AM05 run on cesium germanium iodide (space group R3m) finished: ΔHf = -0.81 eV per atom